crystal & space group & case & functional & remark & result \\
\hline
ordered NiSi0.25Ge0.75 & Pm & - & r²SCAN & - & density of states within about 0.4 eV of the Fermi energy 0.291 states/eV per atom \\
CoCuFe4Ni2 & P4/mmm & 2 + 2 superlattice & GGA-PBEsol & - & density of states within about 0.4 eV of the Fermi energy 0.949 states/eV per atom; electron spin polarization in an energy window around E_F -50.59 %; maximum site-projected spin moment 2.639 Bohr magnetons \\
AuPt & P4/mmm & 1 + 1 superlattice & GGA-PBE & doubtful & density of states within about 0.4 eV of the Fermi energy 0.823 states/eV per atom \\
ordered Pb2CSi0.5Ge0.5 & Pm & 1 + 1 superlattice & optB88-vdW & - & density of states within about 0.4 eV of the Fermi energy 0.251 states/eV per atom \\
Ga4PAsSb2 & Cm & - & GGA-PBEsol & - & density of states within about 0.4 eV of the Fermi energy 0.055 states/eV per atom \\
AgPt & P3m1 & 4 + 4 superlattice & GGA-PBE & - & density of states within about 0.4 eV of the Fermi energy 0.834 states/eV per atom \\
MoWB8 & Pmmm & 1 + 1 superlattice & GGA-PBEsol & - & density of states within about 0.4 eV of the Fermi energy 0.101 states/eV per atom \\
NW & P63/mmc & - & GGA-PBE & - & density of states within about 0.4 eV of the Fermi energy 0.411 states/eV per atom \\
Hf5Ti5Nb2 & Pm & 1 + 1 superlattice & GGA-PBE & - & density of states within about 0.4 eV of the Fermi energy 1.380 states/eV per atom \\
CrF2MnN2 & Cmmm & 1 + 1 superlattice & GGA-PBEsol & - & density of states within about 0.4 eV of the Fermi energy 0.359 states/eV per atom; electron spin polarization in an energy window around E_F 90.20 %; maximum site-projected spin moment 2.660 Bohr magnetons \\
CoCuGe2Mn2 & P-6m2 & - & LDA & - & density of states within about 0.4 eV of the Fermi energy 0.725 states/eV per atom; electron spin polarization in an energy window around E_F -18.28 %; maximum site-projected spin moment 3.170 Bohr magnetons \\
CoNiGeSi & Pmm2 & - & r²SCAN & - & density of states within about 0.4 eV of the Fermi energy 0.507 states/eV per atom \\
Co2Ni2PdPt & P3m1 & 2 + 2 superlattice & LDA & - & density of states within about 0.4 eV of the Fermi energy 1.280 states/eV per atom; electron spin polarization in an energy window around E_F -59.57 %; maximum site-projected spin moment 1.755 Bohr magnetons \\
CNTaZr & R3m & - & GGA-PBE & - & density of states within about 0.4 eV of the Fermi energy 0.300 states/eV per atom \\
HfNbSi8TiV & Cm & 1 + 1 superlattice & GGA-PBEsol & - & density of states within about 0.4 eV of the Fermi energy 0.455 states/eV per atom \\
Fe3MnNi2Pt2 & Amm2 & - & LDA & - & density of states within about 0.4 eV of the Fermi energy 1.126 states/eV per atom; electron spin polarization in an energy window around E_F -25.60 %; maximum site-projected spin moment 3.100 Bohr magnetons \\
ordered CdSnS0.5SeTe0.5 & Pmm2 & 4 + 4 superlattice & r²SCAN & - & density of states within about 0.4 eV of the Fermi energy 0.101 states/eV per atom \\
GePbSi2Ti4 & Pmmm & 2 + 2 superlattice & GGA-PBE & doubtful: the cells may differ in a second way, such as a distortion that only some of them made, so their differences needn't come from the stated change & density of states within about 0.4 eV of the Fermi energy 0.767 states/eV per atom \\
CoNiP2 & P-3m1 & - & r²SCAN & - & density of states within about 0.4 eV of the Fermi energy 0.539 states/eV per atom \\
ordered CoS0.5Se0.5 & P-6m2 & - & r²SCAN & - & density of states within about 0.4 eV of the Fermi energy 0.699 states/eV per atom \\
O4TiV & P-421m & 2 + 2 superlattice & GGA-PBE & - & density of states within about 0.4 eV of the Fermi energy 0.388 states/eV per atom; electron spin polarization in an energy window around E_F 86.70 %; maximum site-projected spin moment 0.826 Bohr magnetons \\
Nb2MoWS2Se6 & Pm & 2 + 2 superlattice & GFN1-xTB (tight binding) & - & density of states within about 0.4 eV of the Fermi energy 0.552 states/eV per atom \\
ordered Hf0.5Ti0.5VSi4 & Amm2 & - & LDA & - & density of states within about 0.4 eV of the Fermi energy 0.515 states/eV per atom \\
Bi2CuMn2Ni & P-4m2 & - & GGA-PBE & - & density of states within about 0.4 eV of the Fermi energy 0.311 states/eV per atom; electron spin polarization in an energy window around E_F 8.10 %; maximum site-projected spin moment 4.020 Bohr magnetons \\
NiPdZn2 & Pmmm & - & GGA-PBE & - & density of states within about 0.4 eV of the Fermi energy 0.318 states/eV per atom \\
Hf2PtGa & Pmmm & - & r²SCAN & - & density of states within about 0.4 eV of the Fermi energy 0.751 states/eV per atom \\
anti-ThCr2Si2-type BiLa2O2 & - & - & r²SCAN & doubtful & density of states within about 0.4 eV of the Fermi energy 0.156 states/eV per atom \\
LiAg3 & P63/mmc & - & GGA-PBEsol & - & density of states within about 0.4 eV of the Fermi energy 0.291 states/eV per atom \\
AuGeLu & P63mc & - & r²SCAN & - & density of states within about 0.4 eV of the Fermi energy 0.131 states/eV per atom \\
ordered Hf0.5Zr0.5STe0.5Se0.5 & Pm & 1 + 1 superlattice & GGA-PBEsol & - & density of states within about 0.4 eV of the Fermi energy 0.153 states/eV per atom \\
CHfNTi & P3m1 & - & GGA-PBE & - & density of states within about 0.4 eV of the Fermi energy 0.379 states/eV per atom \\
Li2HfV & Pmmm & - & MS2 & - & density of states within about 0.4 eV of the Fermi energy 0.796 states/eV per atom \\